When C4Cl3CoO4Si (R3) (+0.75% uniaxial strain along [11-20]) is calculated with r²SCAN+D3(BJ), the strain energy per atom is 0.022 meV atom⁻¹ and the uniaxial stress (+ tensile, − compressive) is 0.041 GPa.

When tetragonal TiCoCu intermetallic (I4mm) (+2.4% biaxial strain in the (001) plane, other dimensions held) is calculated with DFT-PBEsol, the net magnetization is 0.13 μB per atom.

We ran DFT (LDA) on monoclinic NaGaHfTe4 (sodium gallium hafnium telluride) (Cm) and found that its computed energy gap is 0.00 eV.

When orthorhombic Al2TiN3 (aluminum titanium nitride) (Cmmm) (on the lattice of Sc2TiN3) is calculated with DFT-PBEsol, the mean density of states in a window of roughly ±0.4 eV centred on E_F is 0.266 states/eV per atom, the Voigt–Reuss–Hill shear modulus is 92.48 GPa, the modulus of elasticity (Hill average) is 219.2 GPa, the Voigt-Reuss-Hill Poisson ratio ν_VRH is 0.185, the speed of sound (longitudinal, polycrystalline) is 7.918 km s⁻¹ and the S-wave velocity of the polycrystalline material is 4.921 km s⁻¹.

We ran DFT (LDA) on SnGe3Se3Te (Pm) (+1.2% biaxial strain in the (001) plane) and found that its direction-averaged hole mass m_h (harmonic mean) is 0.416 m_0.

When cubic tin disulfide (SnS2) (Fd-3m) (at 1 GPa) is calculated with PBEsol+D3(BJ), the V/N is 21.9 Å^3/atom.

We ran PBEsol+SOC on CaMg6Pr (P-6m2) and found that its net magnetization is 0.34 μB per atom.

When rhombohedral TiPt2S3Se3 (R3) is calculated with DFT-HSE06 (remark: doubtful: it includes the strain energy of another functional's geometry), the E_form is -0.70 eV atom⁻¹.

When tetragonal NiAu3In intermetallic (I4mm) (-2% biaxial strain in the (100) plane) is calculated with DFT-PBEsol, the V/N is 16.5 Å^3/atom.

When HfIr6Ge6 (P6/mmm) is calculated with MS0, the mean density of states in a window of roughly ±0.4 eV centred on E_F is 0.266 states/eV per atom.

When PdSeBr (C2/m) is calculated with TPSSh, the computed minimum direct energy gap is 1.719 eV.

We ran PET-OMat-S (machine-learned potential) on trigonal NaCrTe2 (sodium chromium telluride) (P-3m1) and found that its E_form is -0.53 eV atom⁻¹.

We ran DFT-HSE06 on cubic TaRuFeTl intermetallic (F-43m) and found that its bulk modulus is 225 GPa.

When monoclinic Pd5Ag intermetallic (C2/m) (+2% biaxial strain in the (001) plane) is calculated with EAM (force field), the strain energy per atom is 8.553 meV atom⁻¹ and the mean biaxial stress (tension positive) is 4.270 GPa.

We ran DFT (LDA) on triclinic BaK2GeSSe3 (P1) (on the lattice of BaAg2GeSSe3) and found that its direction-averaged hole mass m_h (harmonic mean) is 0.982 m_0.

When triclinic BeAg2SiTe3S (P1) is calculated with DFT-PBEsol, the computed energy gap is 1.04 eV.